Crystal & Case & Method & Remark & Energy released on adsorbing a free atom from vacuum (positive if exothermic) [eV] \\
\hline
a single Pt adatom on bare monoclinic HfO2(-111) & unreacted with the surface & r2SCAN+rVV10 & this method missed its lab check; rests on an intact structure that is metastable against reacting with the surface; a lower structure may have been missed & 3.10 \\
single iridium adatom supported on monolayer PtSe$_{2}$ in the 1T phase & no reaction with the surface & HSE06+D3(BJ)//r2SCAN+rVV10 & the same calculation in r2SCAN+rVV10 missed its lab check; rests on an intact structure that is metastable against reacting with the surface & 2.56 \\
single Sb adatom on α-cristobalite SiO2(101) with 4.9 single silanols per nm² & no reaction with the surface & HSE06+D3(BJ)//r2SCAN+rVV10 & the same calculation in r2SCAN+rVV10 missed its lab check & 0.30 \\
a single Ti adatom on a free monolayer of MoS2, with one top S in 16 missing & unreacted with the surface & HSE06+D3(BJ)//r2SCAN+rVV10 & the same calculation in r2SCAN+rVV10 missed its lab check & 5.42 \\
single Sn adatom on clean MgO(100) & no reaction with the surface & rev-vdW-DF2 & the same calculation in r2SCAN+rVV10 missed its lab check; the program warned about an electronic state & 1.30 \\
single platinum adatom on the silicon (100)-(2×1) surface with one hydrogen atom bonded to every dimer atom & including reactive configurations with the surface & HSE06+D3(BJ)//r2SCAN+rVV10 & the same calculation in r2SCAN+rVV10 missed its lab check; it reacts with the surface, and a lower structure may well be missing & 4.69 \\
single Bi adatom on clean AlN(10-10) & no reaction with the surface & r2SCAN+rVV10 & this method missed its lab check & 2.02 \\
adsorbed Ni monomer on the p(2×2) buckled-dimer phase of clean Ge(100) & including reactive configurations with the surface & r2SCAN+rVV10 & this method missed its lab check; an atom lies within the surface; it reacts with the surface, and a lower structure may well be missing & 3.95 \\
single Mo adatom on fluorinated α-Al2O3(0001), with 15.3 bridging F per nm² & no reaction with the surface & rev-vdW-DF2 & the same calculation in r2SCAN+rVV10 missed its lab check & 0.14 \\
single W adatom on 4H-SiC(0001), with one H on each top Si atom & including reactive configurations with the surface & PBEsol & the same calculation in r2SCAN+rVV10 missed its lab check; it reacts with the surface, and a lower structure may well be missing & 3.91 \\
single Ag adatom on clean InP(110) & no reaction with the surface & PBEsol & the same calculation in r2SCAN+rVV10 missed its lab check & 1.95 \\
Mo monomer on Ti(0001) & no reaction with the surface & RPBE & the same calculation in r2SCAN+rVV10 missed its lab check; the slab's magnetism may be an artefact & 4.19 \\
single Mo adatom on bare C54-TiSi2(001) & no reaction with the surface & RPBE & the same calculation in r2SCAN+rVV10 missed its lab check; rests on an intact structure that is metastable against reacting with the surface; the thin slab distorts; the surface is metastable, as it has a lower form & 3.81 \\
Mo monomer on Ru(0001) & no reaction with the surface & r2SCAN+rVV10 & this method missed its lab check & 5.05 \\
single Sn adatom on clean TiN(100) & no reaction with the surface & PBEsol & the same calculation in r2SCAN+rVV10 missed its lab check; the program warned about an electronic state & 3.00 \\
lone tungsten adatom on W(110) & no reaction with the surface & PBEsol & the same calculation in r2SCAN+rVV10 missed its lab check & 7.63 \\
single Rh adatom on clean RuO$_{2}$(110) & no reaction with the surface & r2SCAN+rVV10 & this method missed its lab check; the slab's magnetism may be an artefact & 3.25 \\
single Ta adatom on clean GaN(10-10) & no reaction with the surface & PBEsol & the same calculation in r2SCAN+rVV10 missed its lab check & 6.54 \\
one Ru atom adsorbed on the bare (010) surface of α-MoO$_{3}$ & no reaction with the surface & PBEsol & the same calculation in r2SCAN+rVV10 missed its lab check & 4.77 \\
single Ir adatom on bare CoSi2(111), ending in a Si-Co-Si trilayer & including reactive configurations with the surface & r2SCAN+rVV10 & this method missed its lab check; it reacts with the surface, and a lower structure may well be missing & 7.97 \\
Mo monomer on Al(111) & no reaction with the surface & RPBE & the same calculation in r2SCAN+rVV10 missed its lab check & 2.66 \\
single Ti adatom on clean GaAs(110) & including reactive configurations with the surface & r2SCAN+rVV10 & this method missed its lab check; it reacts with the surface, and a lower structure may well be missing & 3.69 \\
W monomer on Mo(110) & no reaction with the surface & PBEsol & the same calculation in r2SCAN+rVV10 missed its lab check & 7.34 \\
single Pt adatom on 1L-WS$_{2}$ & no reaction with the surface & r2SCAN+rVV10 & this method missed its lab check & 2.79 \\
adsorbed Rh monomer on the clean (0001) surface of beta-Si$_{3}$N$_{4}$ & no reaction with the surface & rev-vdW-DF2 & the same calculation in r2SCAN+rVV10 missed its lab check; the surface is metastable, as it has a lower form & 5.33 \\
single tungsten adatom supported on monolayer HfS$_{2}$ in the 1T phase & no reaction with the surface & PBEsol & the same calculation in r2SCAN+rVV10 missed its lab check & 5.68 \\
single Mn adatom on 1L-WSe$_{2}$ & no reaction with the surface & r2SCAN+rVV10 & this method missed its lab check & 0.53 \\
Ni monomer on Ag(111) & no reaction with the surface & RPBE & the same calculation in r2SCAN+rVV10 missed its lab check & 2.05 \\
a single Al adatom on graphene & unreacted with the surface & r2SCAN+rVV10 & this method missed its lab check & 1.01 \\
a single Ni adatom on bare θ-TaN(0001), ending in Ta & unreacted with the surface & r2SCAN+rVV10 & this method missed its lab check; the program warned about an electronic state; the slab's magnetism may be an artefact & 4.96 \\
Rh monomer on Pt(111) & no reaction with the surface & RPBE & the same calculation in r2SCAN+rVV10 missed its lab check & 3.60 \\
single Mo adatom on monolayer h-BN & no reaction with the surface & PBEsol & the same calculation in r2SCAN+rVV10 missed its lab check & 0.15 \\